crystal, symmetry, system, method, remark, result
"oxygen vacancy in amorphous mixed Ga–Zn oxide, metal ratio Ga:Zn = 5:1", -, "Fermi level at the conduction band minimum, against ½O2", HSE06 (relaxed in HSE06), a learned potential made the glass; not checked against measurements, "standard deviation over samples of the lowest formation energy plus long-range migration barrier, charge +2 0.22 eV"
hybrid organosilica glass (SiCOH) with CH2 substituted for one in four bridging oxygens (simulation cell Si32C16O48H32), -, "reaction Si-C + NH3 → Si-NH2 + H-C of one molecule with one Si-C bond, at one 1.87 Å bond picked as typical, with the attacked Si bonded to 2 O and 2 C, and the leaving C to 2 H and 2 Si at angles of 109°, 110° and 111° to the bond", rev-vdW-DF2 on r²SCAN+rVV10 geometries, not checked against measurements; the glass is a bond-switching model, energy of the pre-reaction complex relative to the gas-phase molecule and the bare glass -0.42 eV
GaN in the NaCl (B1) structure containing 16.7% calcium and 8.33% tantalum on the metal sites, -, "stress-free, one quasi-random Ga36Ca8Ta4N48 cell", PBEsol, not checked against measurements, lattice constant a 4.436 Å
"Si(100)-(2×1), with one H on each dimer atom", -, "PCl3 adsorbed, 1.18 nm² cell", r²SCAN+rVV10, -, "difference in cell dipole moment, after minus before adsorption (positive if its positive end points outward) -0.11 e Å; adsorption-energy ZPE correction 0.01 eV; adsorption entropy ΔS_ads at 250 °C and 1 bar, harmonic approximation -148 J/(mol K)"
amorphous InGaZnO4, -, "Zn atom (bonded to 6 O; 3.34 Å from the defect) at an O vacancy (charge +2; the missing O was bonded to 2 In and 2 Ga; nearest metals Ga at 2.2 Å, In at 2.3 Å, Ga at 2.3 Å, In at 2.7 Å and Zn at 3.0 Å)", r²SCAN, "not checked against measurements; a learned potential made the glass; includes a lasting rearrangement of the glass; without the cell's charged background, about 0.2 eV higher per unit of positive charge; with the core hole its sign may differ", initial-state zinc 1s core-electron binding energy minus its mean value in the film without defects -0.77 eV; initial-state Zn 1s core-level binding energy shift relative to the same atom in the defect-free structure -0.29 eV
"Cl-saturated Ge(100)-2×1 (two Cl per dimer, one on each Ge)", -, "band of the Ge-Cl stretch of Cl bonded to Ge (mixed with the motion of the slab's own bonds; 8 modes per cell), 1.3 nm² cell", rev-vdW-DF2, -, average bond length for the stretching mode 2.171 Å
β-Ga2O3, "C2/m, monoclinic", "(H_i–V_O) defect complex, on the O site with 3 Ga neighbours at a mean 1.91 Å, net spin 1 μB at charge +2 and 0 μB at charge +1, in a metastable form at charge +1", HISS, "one charge is never the lowest (negative U); the pair isn't bound at some charges; such barriers missed their lab check, and real ones can be far lower", "E_b,n (classical, CC diagram, q = +2 before capture) 0.28 eV; Marcus-theory energy barrier to electron capture, initial charge +2 0.18 eV"
TiO2 in the rutile structure with Ga on 2 of the Ti sites and 1 O site left vacant in 8 formula units, -, "lowest arrangement found, (101) film clamped to the lattice of IrO2, space group P1", PBEsol, not checked against measurements; for one orientation of the dopants, "lowest optical phonon frequency ω(Γ) for the 23-atom cell with no LO-TO correction 65 1/cm; highest optic-mode wavenumber at the Brillouin-zone centre (cell of 23 atoms, LO–TO splitting omitted) 838 1/cm"